Computed values

HgI2 (P-3m1), (10-12) surface by r2SCAN+rVV10 -> surface energy per unit area 0.2 J m-2
hexagonal N₂ScTa (No. 194), (10-11) surface plane by r²SCAN -> surface energy per unit area 2.7 J m-2
hexagonal BErNi₄ (No. 191), (10-11) surface plane, no spin by r²SCAN -> surface energy per unit area 2.2 J m-2
orthorhombic Cd₂In₃Pt₂ (No. 36), (010) surface plane by r²SCAN -> surface energy per unit area 0.7 J m-2
cubic cesium sulfide (No. 225), (211) surface plane by r²SCAN -> surface energy per unit area 0.2 J m-2
tetragonal Cs₂FeSe₄V (No. 93), (001) surface plane by r2SCAN+rVV10 (remark: may be polar) -> surface energy per unit area 0.8 J m-2
monoclinic AsS₂ (No. 4), (10-1) surface plane by r2SCAN+rVV10 -> surface energy per unit area 0.2 J m-2
cubic LiMn₂Zn (No. 216), (110) surface plane by r²SCAN -> surface energy per unit area 1.2 J m-2